Computed values

formula; space group; case; method; remark; result
orthorhombic B7N3P3As; Imm2; +1.6% uniaxial strain along [001]; hybrid DFT (HSE06); -; theoretical smallest direct gap 1.233 eV
C4H6Cl10Si4; P-1; -; HSE06+D3; -; theoretical smallest direct gap 6.516 eV
monoclinic ordered GeS0.75Te0.25; C2/m; -; TM; doubtful: the gap is so narrow that the bands may be crossed or inverted; theoretical smallest direct gap 0.143 eV
Na3AuS2; R32; on the lattice of Ag3AuS2; hybrid DFT (HSE06); doubtful: a control may not isolate what it is meant to, or may not be quite as described; "theoretical smallest direct gap 3.715 eV; hole mass (harmonic mean over directions) 1.420 m_e"
trigonal MgCd3Se2Te2; P3m1; -; DFT (PBEsol); -; theoretical smallest direct gap 0.477 eV
tetragonal carbon ditelluride; P42/mnm; at 2 GPa; B3LYP; -; theoretical smallest direct gap 1.995 eV
tetragonal cadmium zirconium nitride CdZrN2; I41/amd; -; DFT-LDA; -; theoretical smallest direct gap 1.616 eV
triclinic sodium dimolybdate; P-1; -; hybrid DFT (HSE06); -; "theoretical smallest direct gap 4.861 eV; shear modulus (Hill average) 12.27 GPa; Young's modulus (Hill average) 33.49 GPa; Poisson's ratio (Hill average) 0.365; longitudinal speed of sound in a polycrystal 3.973 km/s; transverse speed of sound in a polycrystal 1.833 km/s"
tetragonal Zn2SiS4; I-42d; -; sX-LDA; -; theoretical smallest direct gap 3.057 eV
2H-YCuO2; -; -1.5% biaxial strain in the (0001) plane; DFT (PBEsol); -; theoretical smallest direct gap 2.737 eV
monoclinic C6N12O16; P21/c; at 3 GPa; N12; -; theoretical smallest direct gap 2.620 eV
Be4ZnSe5; I-4m2; -; hybrid DFT (HSE06); -; "theoretical smallest direct gap 3.489 eV; hole mass (harmonic mean over directions) 0.397 m_e"